Simulation summary

Compound	Space group	Case	Theory	Result
InN	F-43m	-1.5% biaxial strain in the (001) plane	DFT-r2SCAN	strain energy per atom 3.292 meV/atom; average in-plane normal stress (+ tensile, − compressive) -2.165 GPa
WMoRu$_2$Co$_4$	#38	+1% biaxial strain in the (001) plane	DFT-PBEsol	a 4.180 Å; lattice parameter b 5.233 Å; c 8.917 Å; ρ$_{calc}$ 12.22 g/cm3; average nearest-neighbor distance 2.518 Å; minimum first-shell distance around Co 2.505 Å